compound  space group  functional  result
orthorhombic LaIrO<sub>3</sub> (lanthanum iridium oxide)  Pnma  DFT-r2SCAN  field gradient Vzz (Ir) -6.17 ×10²¹ V/m²; field gradient's asymmetry (Ir) 0.46
tetragonal Y<sub>2</sub>FeIr<sub>3</sub>P<sub>4</sub> (yttrium iron iridium phosphide)  P-4m2  DFT-r2SCAN  field gradient Vzz (Fe) 0.79 ×10²¹ V/m²
trigonal Ac-Pd-Pt-Ga compound AcPdPt<sub>2</sub>Ga<sub>2</sub>  P-3m1  DFT-r2SCAN  field gradient Vzz (Pd) 0.83 ×10²¹ V/m²; quadrupole coupling size (Pd) 13.2 MHz; highest NQR line (Pd) 3.95 MHz
orthorhombic Na<sub>2</sub>HgF<sub>6</sub> (sodium mercury fluoride)  Pnnm  DFT-r2SCAN  field gradient Vzz (Hg) 5.20 ×10²¹ V/m²; field gradient's asymmetry (Hg) 0.99